Computed values

Compound & Symmetry & Case & Theory & Remark & Result \\
\hline
WMoO$_{6}$ & P4mm, No. 99 & V$_{\mathrm{O}}^{×}$ center (next to 1 Mo), supercell of 32 atoms & GGA-PBE & doubtful & total spin magnetic moment of the cell 0.444 Bohr magnetons; maximum local spin moment 0.161 Bohr magnetons \\
PtHg$_{4}$ & Im$\bar{3}$m, No. 229 & Mg$_{\mathrm{Hg}}$ center, 12.5% Mg substitution & GGA-PBE & - & D(E) averaged from about 0.4 eV below to about 0.4 eV above E$_{F}$ 0.213 states/eV per atom \\
TiTaAlC & P$\bar{3}$m1, No. 164 & V$_{\mathrm{C}}^{×}$ center (next to 6 Ti), supercell size: 32 atoms, reference: pure elements & GGA-PBEsol & - & E$_{f}$ 3.10 eV \\
MgSnAs2 & R3m & - & RPBE & - & softest optical mode frequency at q = 0 (negative if unstable) 48.05 cm⁻¹ \\